crystal	case	theory	remark	result
gas-phase abstraction Ru(MeCp)2 + NH2 → Ru(cyclo[C(CH2)CHCHCHCH])(MeCp) + NH3	-	ωB97M-V//ωB97X-D3(BJ)	this method missed its lab check on transition metals' reaction enthalpies	enthalpy change of the reaction at 298 K -56.9 kJ mol⁻¹; ΔG_r at 1 bar and 100 °C -59.2 kJ mol⁻¹; ΔG_r at 1 bar and 200 °C -59.9 kJ mol⁻¹; ΔG_r at 1 bar and 300 °C -60.6 kJ mol⁻¹; ΔG_r at 1 bar and 400 °C -61.4 kJ mol⁻¹
the gas-phase protolysis MoOCl3 + N2H4 → MoO(NH2NH)Cl2 + HCl	-	PW6B95-D3(BJ)//ωB97X-D3(BJ)	the same calculation in ωB97M-V missed its lab check on transition metals' reaction enthalpies	enthalpy change of the reaction at 298 K -26.0 kJ mol⁻¹
gas-phase ligand exchange between GeCl₄ and SiF₄ to form GeCl₃F and SiClF₃	-	r²SCAN-D4//ωB97X-D3(BJ)	not checked against measurements	enthalpy change of the reaction at 298 K 56.5 kJ mol⁻¹
gas-phase ligand exchange between MoO₂F₂ and SiCl₄ to form MoO₂ClF and SiCl₃F	-	PW6B95-D3(BJ)//ωB97X-D3(BJ)	not checked against measurements	enthalpy change of the reaction at 298 K -53.2 kJ mol⁻¹
vapor-phase conversion of Nb(CH₃O)₅ and NH₂ into Nb(CH₃O)₄(HCHO) and NH₃ by an abstraction mechanism	-	PBE0-D3(BJ)//ωB97X-D3(BJ)	the same calculation in ωB97M-V missed its lab check on transition metals' reaction enthalpies	enthalpy change of the reaction at 298 K -65.0 kJ mol⁻¹
gas-phase ligand exchange Co(acac)2 + AlH(CH3)2 → CoH(acac) + Al(acac)(CH3)2	acac: acetylacetonate	PW6B95-D3(BJ)//ωB97X-D3(BJ)	not checked against measurements	enthalpy change of the reaction at 298 K -69.1 kJ mol⁻¹
reaction of SiH₃F with H₂ to form SiH₄ and HF in the gas phase	-	r²SCAN-D4//ωB97X-D3(BJ)	-	enthalpy change of the reaction at 298 K 117.8 kJ mol⁻¹
gas-phase ligand exchange between MoF₅ and BCl₃ to form MoClF₄ and BCl₂F	-	PBE0-D3(BJ)//ωB97X-D3(BJ)	not checked against measurements	enthalpy change of the reaction at 298 K -63.4 kJ mol⁻¹
reaction of Ta(CH₃O)Cl₄ with CH₃OH to form Ta(CH₃O)₂Cl₃ and HCl in the gas phase	-	CCSD(T)//ωB97X-D3(BJ)	the same calculation in ωB97M-V missed its lab check on transition metals' reaction enthalpies	enthalpy change of the reaction at 298 K -30.3 kJ mol⁻¹
gas-phase ligand exchange Cu(hfac)(cod) + BH3 → CuH(cod) + BH2OC(CF3)(CHC(CF3)(O))	cod: 1,5-cyclooctadiene, hfac: hexafluoroacetylacetonate	ωB97M-V//ωB97X-D3(BJ)	not checked against measurements	enthalpy change of the reaction at 298 K 29.1 kJ mol⁻¹; ΔG_r at 1 bar and 100 °C 13.5 kJ mol⁻¹; ΔG_r at 1 bar and 200 °C 8.4 kJ mol⁻¹; ΔG_r at 1 bar and 300 °C 3.2 kJ mol⁻¹; ΔG_r at 1 bar and 400 °C -2.1 kJ mol⁻¹
the gas-phase oxidative addition Ir(hfac)(CO) + CH4 → IrH(hfac)(CH3)(CO)	hfac: hexafluoroacetylacetonate	PW6B95-D3(BJ)//ωB97X-D3(BJ)	the same calculation in ωB97M-V missed its lab check on transition metals' reaction enthalpies	enthalpy change of the reaction at 298 K -115.5 kJ mol⁻¹
reaction of SiH₂ClCH₃ with H₂ to form SiH₃Cl and CH₄ in the gas phase	-	CCSD(T)//ωB97X-D3(BJ)	-	enthalpy change of the reaction at 298 K -6.7 kJ mol⁻¹
the gas-phase protolysis SiCl(CH3)3 + CH3SH → SiCl(CH3)2(SCH3) + CH4	-	ωB97M-V//ωB97X-D3(BJ)	-	enthalpy change of the reaction at 298 K -58.6 kJ mol⁻¹; ΔG_r at 1 bar and 100 °C -52.9 kJ mol⁻¹; ΔG_r at 1 bar and 200 °C -50.9 kJ mol⁻¹; ΔG_r at 1 bar and 300 °C -48.6 kJ mol⁻¹; ΔG_r at 1 bar and 400 °C -46.3 kJ mol⁻¹
abstraction reaction O + Cu(Me-amd) → OH + Cu(CH₃NC(CH₂)NCH₃) (gas phase)	Me-amd: N,N'-dimethylacetamidinate	r²SCAN-D4//ωB97X-D3(BJ)	the same calculation in ωB97M-V missed its lab check on transition metals' reaction enthalpies	enthalpy change of the reaction at 298 K -56.8 kJ mol⁻¹
gas-phase silyl group transfer between VCl₄ and SiH₂Cl₂ producing V(SiHCl₂)Cl₃ and HCl	-	PW6B95-D3(BJ)//ωB97X-D3(BJ)	not checked against measurements	enthalpy change of the reaction at 298 K 100.5 kJ mol⁻¹
reaction of WOFI₃ with HI to form WOI₄ and HF in the gas phase	-	ωB97M-V//ωB97X-D3(BJ)	this method missed its lab check on transition metals' reaction enthalpies	enthalpy change of the reaction at 298 K 33.0 kJ mol⁻¹; ΔG_r at 1 bar and 100 °C 39.8 kJ mol⁻¹; ΔG_r at 1 bar and 200 °C 42.1 kJ mol⁻¹; ΔG_r at 1 bar and 300 °C 44.5 kJ mol⁻¹; ΔG_r at 1 bar and 400 °C 47.0 kJ mol⁻¹